First-principles data

* bare Ru(0001), reaction Ru(EtCp)2 → C14H17Ru* + H* (by C-H scission; Ru(EtCp)2 = bis(ethylcyclopentadienyl)ruthenium) at a full inhibitor layer of (dimethylamino)trimethylsilane (bound by SiMe3(NMe2) → SiC5H14N* + ½ H2; 1.9 per nm²), 1.57 nm² cell, gas at 10 Pa: transition-state theory on optB88-vdW//r²SCAN+rVV10 (remark: not checked against measurements; assumes that the H is carried off; from a constrained structure, not a true saddle; the inhibitors move aside, over an unknown barrier; the top may be a constrained point on the way into the layer; with estimated vibrations) base-10 logarithm of the per-site net rate in s⁻¹ at 150 °C, assuming no competing reactions 0.9, base-10 logarithm of the per-site net rate in s⁻¹ at 250 °C, assuming no competing reactions 0.4, base-10 logarithm of the per-site net rate in s⁻¹ at 350 °C, assuming no competing reactions 0.1
* amorphous Si3N4 with 4.3 NH2 and 4.3 NH per nm², reaction [C2H3O2]* + Mo(MeCp)(CO)2(NO) → [C2H3O2]Mo(MeCp)(CO)(NO)* + CO (Mo(MeCp)(CO)2(NO) = dicarbonyl(methylcyclopentadienyl)(nitrosyl)molybdenum) at a full inhibitor layer of acetic acid (bound by AcOH + NH2* → C2H3O2* + NH3; 4.3 per nm²), less one molecule per cell,, 1.16 nm² cell, gas at 10 Pa: transition-state theory on optB88-vdW//r²SCAN+rVV10 (remark: not checked against measurements; its edge-sharing tetrahedra may be unusually reactive; one patch of a glass that a learned potential made; the slab has a lower form; with estimated vibrations) base-10 logarithm of the per-site net rate in s⁻¹ at 150 °C, assuming no competing reactions -8.6, base-10 logarithm of the per-site net rate in s⁻¹ at 250 °C, assuming no competing reactions -7.2, base-10 logarithm of the per-site net rate in s⁻¹ at 350 °C, assuming no competing reactions -6.2
* methylated amorphous SiO₂ as a model for SiOCH, with 2.8 Si–CH₃ nm⁻² and 1.4 OH nm⁻², reaction hexyne → C6H10(CH3)* (in which the surface's Si-C bond parts, with what it took from the surface in brackets; hexyne = 3-hexyne), cell footprint 1.45 nm², gas pressure set to 10 Pa: transition-state theory on optB88-vdW//r²SCAN+rVV10 (remark: r2SCAN+rVV10 missed its lab check on sticking probabilities; one patch of a glass that a learned potential made; the slab may have a lower form; with estimated vibrations) base-10 logarithm of the per-site net rate in s⁻¹ at 150 °C, assuming no competing reactions -33.3, base-10 logarithm of the per-site net rate in s⁻¹ at 250 °C, assuming no competing reactions -27.1, base-10 logarithm of the per-site net rate in s⁻¹ at 350 °C, assuming no competing reactions -22.9, base-10 logarithm of the per-site net rate in s⁻¹ at 450 °C, assuming no competing reactions -19.8
* a-HfO₂ (6.7 OH/nm²), reaction OH* + HexSH → C6H13S* + H2O (HexSH = hexanethiol), cell footprint 1.19 nm², gas pressure set to 10 Pa: transition-state theory on HSE06-D3(BJ)//r²SCAN+rVV10 (remark: r2SCAN+rVV10 missed its lab check on sticking probabilities; a higher saddle may lie on the way; an approximate top, which may be no true saddle; one patch of a glass that a learned potential made) base-10 logarithm of the per-site net rate in s⁻¹ at 150 °C, assuming no competing reactions 4.4, base-10 logarithm of the per-site net rate in s⁻¹ at 250 °C, assuming no competing reactions 4.3, base-10 logarithm of the per-site net rate in s⁻¹ at 350 °C, assuming no competing reactions 4.3, base-10 logarithm of the per-site net rate in s⁻¹ at 450 °C, assuming no competing reactions 4.2
* a-Al₂O₃ (7.2 OH/nm²), reaction O-H* + Hf(MeCp)2Me(OMe) → O-Hf(MeCp)2Me* + MeOH (Hf(MeCp)2Me(OMe) = methoxo(methyl)bis(methylcyclopentadienyl)hafnium), cell footprint 2.22 nm², gas pressure set to 10 Pa: transition-state theory on ωB97M-V//r²SCAN+rVV10 (remark: r2SCAN+rVV10 missed its lab check on sticking probabilities; a lower path may exist; includes a rearrangement of the surface; one patch of a glass that a learned potential made; the slab has a lower form; with estimated vibrations) base-10 logarithm of the per-site net rate in s⁻¹ at 150 °C, assuming no competing reactions 3.4, base-10 logarithm of the per-site net rate in s⁻¹ at 250 °C, assuming no competing reactions 2.0, base-10 logarithm of the per-site net rate in s⁻¹ at 350 °C, assuming no competing reactions 0.9, base-10 logarithm of the per-site net rate in s⁻¹ at 450 °C, assuming no competing reactions 0.2
* clean W(110), reaction benzotriazole → C6H5N3* (with its ring open), cell footprint 1.13 nm², gas pressure set to 10 Pa: transition-state theory on rev-vdW-DF2//r²SCAN+rVV10 (remark: this method missed its lab check on sticking probabilities) base-10 logarithm of the per-site net rate in s⁻¹ at 150 °C, assuming no competing reactions 4.4, base-10 logarithm of the per-site net rate in s⁻¹ at 250 °C, assuming no competing reactions 4.3, base-10 logarithm of the per-site net rate in s⁻¹ at 350 °C, assuming no competing reactions 4.3, base-10 logarithm of the per-site net rate in s⁻¹ at 450 °C, assuming no competing reactions 4.3
* bare Cu(111), reaction Hf(NMe2)4 → Hf(NMe2)3* + NMe2* (Hf(NMe2)4 = tetrakis(dimethylamido)hafnium) at a full inhibitor layer of 2,2,6,6-tetramethyl-3,5-heptanedione (enol) (bound by Hthd → C11H19O2* + ½ H2; 1.3 per nm²), 1.48 nm² cell, gas at 10 Pa: transition-state theory on rev-vdW-DF2//r²SCAN+rVV10 (remark: not checked against measurements; no saddle was found; the inhibitors move aside, over an unknown barrier; the product can fall back, so it assumes a further step that takes 1 s; the products lie above the transition state; with estimated vibrations) base-10 logarithm of the per-site net rate in s⁻¹ at 150 °C, assuming no competing reactions -30.0, base-10 logarithm of the per-site net rate in s⁻¹ at 250 °C, assuming no competing reactions -27.8, base-10 logarithm of the per-site net rate in s⁻¹ at 350 °C, assuming no competing reactions -26.3